{"formula": "orthorhombic Ni3O4", "sg": "Cmmm", "xc": "r²SCAN", "volume [Å³/atom]": 10}